Simulation summary

- monoclinic Pb4Te3I2 (C2/m): r2SCAN+rVV10 shifted to the HSE06 gap static refractive index n(0) 3.58, ε_inf 12.8, refractive index at 589 nm 5.17, static electronic birefringence 0.422, Δn(589 nm) 1.498, direct absorption onset at α = 1 μm⁻¹ 1.66 eV